DFT results

A lead atom occupying an indium lattice site in InGaS₂ in P6₃mc (1 out of 8) was studied in r2SCAN+rVV10 (remark: doubtful: it includes the strain energy of another functional's geometry), where its ΔE_sub equals 1.90 eV.

Within SevenNet-l3i5 (machine-learned potential), a nitrogen atom occupying a carbon lattice site (next to 1 Hf and 3 Si) in HfSiC₂ in R3m (1 out of 14) is found to have a ΔE_sub of -1.73 eV.

Within vdW-DF-C09, a silicon atom occupying an indium lattice site (site 1 of 2) in In₂Ga₃As₅ in Cm (1 out of 6) (remark: doubtful: it includes the strain energy of another functional's geometry) is found to have a ΔE_sub of 0.57 eV.

Within PW91, Ga substituting for Zn in HgZnSeTe in R3m (1 in 7) (remark: doubtful: it includes the strain energy of another functional's geometry) is found to have a ΔE_sub of 0.40 eV.

Within PBE+D3(BJ), a tungsten atom occupying a molybdenum lattice site in 2H-molybdenum(IV) sulfide in P6₃/mmc (+1.5% biaxial strain in the (0001) plane, 1/8 doping) is found to have a ΔE_sub of 0.14 eV.

An antimony atom occupying a tin lattice site (site 3 of 5) in Sn₅Ge₄Si in Cm (1 out of 15) was studied in DFT (PBE) (remark: doubtful: it includes the strain energy of another functional's geometry), where its ΔE_sub equals 0.18 eV.

Mg substituting for Ga in In2GaSb3 in P3m1 (1 in 4) was studied in PET-OMat-S (machine-learned potential), where its ΔE_sub equals -0.07 eV.

Within MACE-MPA-0 (machine-learned potential), a bismuth atom occupying a tin lattice site in ZrSnTe₄ in P-3m1 (1 out of 4) (remark: doubtful: it includes the strain energy of another functional's geometry) is found to have a ΔE_sub of 0.13 eV.

A germanium atom occupying a bismuth lattice site (site 2 of 3) in trigonal platinum dibismuthide in P31m (1 out of 18) was studied in DFT (PBEsol), where its ΔE_sub equals 0.24 eV.

Hf substituting for Ti (site 4 of 4) in Ti6TaVC4 in Cm (1 in 12) was studied in DFT (PBE), where its ΔE_sub equals 0.22 eV.

A copper atom occupying a zinc lattice site in Mg₂ZnO₃ in C2/c (1 out of 6) was studied in SevenNet-0 (machine-learned potential), where its ΔE_sub equals 1.84 eV.

Within DFT-LDA, a bromine atom occupying a selenium lattice site (site 2 of 2) in WSSe in P-6m2 (1 out of 16) (remark: doubtful: it includes the strain energy of another functional's geometry) is found to have a ΔE_sub of 0.55 eV.

A gallium atom occupying a tin lattice site in Ba₂TiSnO₆ in Fm-3m (1 out of 4) was studied in MACE-MPA-0 (machine-learned potential), where its ΔE_sub equals 0.70 eV.

Sb substituting for Ge in GeSi7 in R3 (1 in 4) was studied in WC (remark: doubtful: it includes the strain energy of another functional's geometry), where its ΔE_sub equals 0.56 eV.

Within DFT (PBEsol), Cl substituting for S in CoSbS in P213 (1 in 16) is found to have a ΔE_sub of 1.05 eV.

Within DFT (PBE), a germanium atom occupying a phosphorus lattice site (next to 3 Ga and 1 In) in InGa₂P₂As in P3m1 (1 out of 8) (remark: doubtful: it includes the strain energy of another functional's geometry) is found to have a ΔE_sub of 1.27 eV.

A germanium atom occupying an aluminum lattice site (site 3 of 4) in TiTaAl₄ in Amm2 (1 out of 24) was studied in PET-OMat-S (machine-learned potential), where its ΔE_sub equals 0.45 eV.

Within DFT (PBE), a boron atom occupying a carbon lattice site (site 2 of 2) in 4H-silicon carbide in P6₃mc (-1% biaxial strain in the (0001) plane, 1/16 doping) is found to have a ΔE_sub of 2.13 eV.

Within r2SCAN meta-GGA, a chlorine atom occupying a sulfur lattice site (site 2 of 2) in Zn₂SSe in R3m (1 out of 8) is found to have a ΔE_sub of 1.85 eV.

Within PBEsol+D3, a germanium atom occupying an aluminum lattice site in GaAlP₂ in R3m (1 out of 7) (remark: doubtful: it includes the strain energy of another functional's geometry) is found to have a ΔE_sub of 1.02 eV.

An antimony atom occupying a tin lattice site in Ba₂ZrSnO₆ in P4/mmm (1 out of 4) was studied in DFT (PBEsol) (remark: doubtful: it includes the strain energy of another functional's geometry), where its ΔE_sub equals 1.48 eV.

C substituting for As (next to 2 Al, 2 Ga and 2 Sc) in ScGaAl2As4 in I4/mmm (1 in 16) was studied in DFT-LDA (remark: doubtful: it includes the strain energy of another functional's geometry), where its ΔE_sub equals 1.79 eV.

Within PET-OMat-S (machine-learned potential), an indium atom occupying a cadmium lattice site in cubic cadmium selenide in F-43m (1 out of 16) is found to have a ΔE_sub of 0.32 eV.

C substituting for N (site 2 of 4) in Si2GeN4 in P21/m (1 in 16) was studied in WC (remark: doubtful: it includes the strain energy of another functional's geometry), where its ΔE_sub equals 3.63 eV.

A rhenium atom occupying a molybdenum lattice site (site 1 of 3) in Mo₂S₃Se in P-6m2 (1 out of 12) was studied in DFT (PBEsol) (remark: doubtful: it includes the strain energy of another functional's geometry), where its ΔE_sub equals 1.55 eV.

Within DFT-LDA, a lead atom occupying an indium lattice site in InAlSb₂ in R3m (1 out of 7) (remark: doubtful: it includes the strain energy of another functional's geometry) is found to have a ΔE_sub of 0.81 eV.

A zinc atom occupying a gallium lattice site (site 2 of 2) in In₂Ga₂SSe₃ in P3m1 (1 out of 8) was studied in DFT-LDA (remark: doubtful: it includes the strain energy of another functional's geometry), where its ΔE_sub equals 0.56 eV.

A gallium atom occupying a tin lattice site in SnGeSi₈ in R3m (1 out of 4) was studied in DFT (PBE), where its ΔE_sub equals -0.36 eV.

Within SCAN, a selenium atom occupying a phosphorus lattice site in Al₂NP in R-3m (1 out of 7) (remark: doubtful: it includes the strain energy of another functional's geometry) is found to have a ΔE_sub of 0.34 eV.

Within DFT (PBE), a hafnium atom occupying a titanium lattice site in TaTiCN in P4/mmm (1 out of 8) (remark: doubtful) is found to have a ΔE_sub of 0.10 eV.

An oxygen atom occupying a fluorine lattice site in Ca₃PbF₈ in Pm-3m (1 out of 16) was studied in DFT (PBE), where its ΔE_sub equals 3.57 eV.

An indium atom occupying a zinc lattice site in Cd₂ZnTe₃ in Cm (1 out of 5) was studied in r2SCAN+rVV10, where its ΔE_sub equals 1.11 eV.